{"formula": "bare monoclinic HfO2(-111)", "case": "O atom (in CHO2; bonded to C, and to Hf of the surface; one of 2 alike) of reacted HCOOH (split into CHO2 (on Hf) and H (on O)), coverage 0.76 per nm²", "xc": "PBEsol ΔSCF on r2SCAN+rVV10 geometries", "remark": "not checked against measurements; other products may be lower", "ΔEB(O 1s) relative to C-bonded O in HCOOH gas [eV]": -1.21}
{"formula": "a free-standing (0001) film of 2 cation layers cut from wurtzite (P63mc) ZnO", "case": "2×2 cell, with 2 × (F⁻ added on the positive face and H⁺ added on the negative face) per 36 Å² cell", "xc": "HSE06 on r2SCAN+rVV10 geometries", "remark": "not checked against measurements", "specific surface energy (mean of both faces, relative to the crystal and free HF at 0 K) [J m⁻²]": 0.24, "excess energy over bulk wurtzite (space group P63mc) and isolated HF at 0 K [meV per cation]": 138.1}
{"formula": "the aqueous half-reaction [Ce(OH)4(H2O)2] + H⁺ + e⁻ ⇌ [Ce(OH)3(H2O)3]", "xc": "ωB97M-V/SMD//B3LYP-D4 with no outer waters", "remark": "this method missed its lab check; the method's mean absolute error on like measurements is 0.49 V", "standard electrode potential relative to the standard hydrogen electrode (SHE) [V]": 0.94}
{"formula": "the reaction IrH(PF3)3* → IrH(PF3)2* + PF3* on Ir(111)", "xc": "RPBE//rev-vdW-DF2", "remark": "the saddle is mainly another motion than the bond's breaking", "reaction barrier measured from the adsorbed reactant [eV]": 0.04}
{"formula": "cluster of 5 Ru atoms on Ru(0001)", "case": "adsorption only, no surface reaction", "xc": "DFT (PBEsol)", "remark": "the same calculation in r2SCAN+rVV10 missed its lab check", "energy of the heaped or upright form less the flat-lying form [eV]": 1.59}
{"formula": "initially bare monoclinic ZrO2(-111), after adsorbing 6.8 HF per nm²", "case": "removal of one surface atom as H2O(g), 1.33 nm² cell", "xc": "RPBE//r2SCAN+rVV10", "remark": "not checked against measurements; a rebuilt layer, which a real surface needn't reach; an upper bound", "removal energy at the easiest site found, with any ligands taken from the surface [eV]": 0.77}
{"formula": "Rh2LaP2", "sg": "P4/nmm, No. 129", "case": "structure optimized with r2SCAN", "xc": "HSE06 + Boltzmann transport with a constant mean free path", "remark": "the same calculation in r2SCAN missed its lab check; so anisotropic that a polycrystal's value can lie far from the mean", "Hall carrier density at 295 K from the absolute value of the average Hall coefficient [×10²² cm⁻³]": 1.58, "μH/λ at 295 K (mean free path λ in nm) [cm²/Vs]": 1.99}
{"formula": "V single atom on pristine GaS monolayer, free-standing", "case": "at the relaxed adatom position", "xc": "r2SCAN+rVV10", "remark": "this method missed its lab check", "out-of-plane distance from the centre plane of the sheet [angstrom]": 3.27}
{"formula": "a-SiO2 terminated by OH at an areal density of 4.1 nm⁻²", "case": "band of the O-H stretch of hydrogen-bonded OH bonded to Mo and Si (one mode per cell) at the reacting site before the step O-H* + O-MoCl4* → (O)2MoCl3* + HCl (earlier: MoCl5 binds at O-H and loses Cl as HCl), lateral cell size 1.5 nm²", "xc": "DFT (PBEsol)", "remark": "such values missed their lab check in r2SCAN+rVV10; one small patch, and a learned potential made the glass", "harmonic frequency [1/cm]": 2927}
{"formula": "amorphous In-Ga-Zn oxide (In:Ga:Zn = 4:2:3)", "case": "O atom (neighbours Ga at 1.80 Å (which has 4 O), Ga at 1.83 Å (4 O), In at 2.17 Å (6 O)), defect-free, quenched sample 2, 1 eV broadening, energy scale calibrated to ZnO's measured peak", "xc": "r2SCAN with a full core hole", "remark": "such values missed their lab check; a learned potential made the glass", "leading-edge position of the O K-edge XAS at σ_abs = 0.25 Mb [eV]": 532.79, "spectral centroid Ec of the oxygen K-edge absorption in the range 528 to 548 eV [eV]": 538.87, "energy of the 1st of 3 peaks in the oxygen K-edge X-ray absorption spectrum [eV]": 534.7, "O K-edge photoabsorption peak location (no. 2 of 3) [eV]": 538.3, "energy position of peak 3 of 3 in the O K-edge absorption spectrum [eV]": 546.8}
{"formula": "Rh", "sg": "Fm-3m, No. 225", "case": "bromine in an interstitial position, HBr and H2 partial pressures of 1 bar each, compound formation neglected", "xc": "RPBE on rescaled r2SCAN geometries", "remark": "not checked against measurements; the small cell strains the interstitial, raising its energy", "log₁₀ solubility of Br (Br/host atomic ratio) at 100 °C": -104.9, "log₁₀ solubility of Br (Br/host atomic ratio) at 400 °C": -60.7, "log₁₀ solubility of Br (Br/host atomic ratio) at 800 °C": -40.2}
{"formula": "Zr-O bond breaking by F⁻(aq) in ZrO2 modeled as a ZrF3-OZr(OH)3 cluster", "case": "microsolvated by 3 extra waters, 1 mol/L etchant, metal binds the entering ligand first", "xc": "B3LYP-D4/C-PCM", "remark": "this method missed its lab check; the metal has fewer neighbors than in many solids, so may react far more easily than its film; the metal may hold too few waters; ωB97M-V's barriers on metals are below measured ones; forms with a further bridge, which can be much lower, were left out", "Gibbs free energy increase at 25 °C between the two points that define the ωB97M-V barrier [kJ/mol]": 70.8}